Compound; Case; Theory; Remark; Result
clean, distorted cubic TaN(100) surface; "surface Ta atom (bonded to 5 N, and to N of the adsorbate; 0.6 Å below the adsorbate-free surface's top heavy atom; one of 2 alike) beside intact adsorbed SiH(NMe2)3, coverage 0.65 × 10¹⁴ cm⁻²"; r²SCAN ΔSCF on r²SCAN+rVV10 geometries; "its lab check passed, but had no case like this; the thin slab distorts; the surface is metastable, as it has a lower form; the slab is probably too thin, so it may be 0.4 eV off"; "Ta 4f7/2 binding energy shift relative to the substrate peak -0.22 eV; initial-state Ta 4f7/2 chemical shift referenced to the substrate signal -0.34 eV; final-state contribution to the Ta 4f7/2 core-level shift relative to the substrate peak 0.12 eV"
pristine (-111) facet of m-ZrO2; Ta atom (bonded to 5 N, and to O of the surface) of intact adsorbed Ta(NMe2)5, coverage 0.75 × 10¹⁴ cm⁻²; r²SCAN ΔSCF on r²SCAN+rVV10 geometries; "not checked against measurements; partly dissociated, with a bond stretched by over 18%; less sure for a transition metal in a compound"; "ΔBE of Ta 4f7/2 vs. 5-fold N-coordinated Ta in gas-phase Ta(N(CH3)2)5 0.84 eV; initial-state part of the Ta 4f7/2 shift (relative to Ta bonded to 5 N in gaseous Ta(NMe2)5) 1.83 eV; final-state (screening) part of the Ta 4f7/2 shift (relative to Ta bonded to 5 N in gaseous Ta(NMe2)5) -0.99 eV"